Calculated properties

* bare MgO(100) surface, ordered monolayer of the phosphonic acid C8H19O3P (R-PO(OH)2 → RPO3H* + H*, R = octyl, H* on a surface anion), surface density 3.25 molecules per nm², 2 in each cell: rev-vdW-DF2 (remark: this kind of calculation missed its lab check) film thickness from the topmost atom of the uncoated substrate to the topmost atom of the monolayer, ignoring hydrogen 9.4 Å
* bare Ir(111), ordered monolayer of the thiol C12H10S (R-SH → RS* + ½ H2, R = biphenyl-4-yl), 4.49 molecules per nm², 2 per cell: rev-vdW-DF2 (remark: this kind of calculation missed its lab check) film thickness from the topmost atom of the uncoated substrate to the topmost atom of the monolayer, ignoring hydrogen 9.5 Å